Simulation summary

Task: estimate the r2SCAN result for Hf2Pd2Cu2InGa in P-4m2.
Answer: real part ε1 of the complex permittivity for 633 nm light -3.6 and dielectric loss factor ε″ at 633 nm wavelength 16

Q: What does r2SCAN give for tetragonal LaCu4Zn8 in I4/mmm?
A: The real part ε1 of the complex permittivity for 633 nm light is -9.7 and the dielectric loss factor ε″ at 633 nm wavelength is 23.

Task: estimate the r2SCAN result for Sr2AuGeSi2 in Fmmm.
Answer: real part ε1 of the complex permittivity for 633 nm light 11 and dielectric loss factor ε″ at 633 nm wavelength 15

Q: What does r2SCAN give for MoRh3Ga2 in P4/mmm?
A: The real part ε1 of the complex permittivity for 633 nm light is -1.3 and the dielectric loss factor ε″ at 633 nm wavelength is 27.

Task: estimate the r2SCAN result for orthorhombic ordered ScSe0.8S0.2 in Immm.
Answer: real part ε1 of the complex permittivity for 633 nm light -4.4 and dielectric loss factor ε″ at 633 nm wavelength 3.0

Task: estimate the r2SCAN result for orthorhombic Ba4Zn3Ga in Pmm2.
Answer: real part ε1 of the complex permittivity for 633 nm light -3.2 and dielectric loss factor ε″ at 633 nm wavelength 15

Q: What does r2SCAN give for orthorhombic Ni8GeSi2 in Immm?
A: The real part ε1 of the complex permittivity for 633 nm light is -10 and the dielectric loss factor ε″ at 633 nm wavelength is 18.

Q: What does r2SCAN give for tetragonal LaAu2Ge2 in P4/nmm?
A: The real part ε1 of the complex permittivity for 633 nm light is 1.9 and the dielectric loss factor ε″ at 633 nm wavelength is 22.

Q: What does r2SCAN give for beta-dysprosium?
A: The real part ε1 of the complex permittivity for 633 nm light is 1.6 and the dielectric loss factor ε″ at 633 nm wavelength is 13.

Task: estimate the r2SCAN result for cubic Nb6RuIr in Pm-3.
Answer: real part ε1 of the complex permittivity for 633 nm light -4.5 and dielectric loss factor ε″ at 633 nm wavelength 38

Q: What does r2SCAN give for orthorhombic Cu4AuZn3 in Pmma?
A: The real part ε1 of the complex permittivity for 633 nm light is -19 and the dielectric loss factor ε″ at 633 nm wavelength is 7.2.

Q: What does r2SCAN give for tetragonal Y2Pd4AlSn3 in P-4m2?
A: The real part ε1 of the complex permittivity for 633 nm light is -4.5 and the dielectric loss factor ε″ at 633 nm wavelength is 10.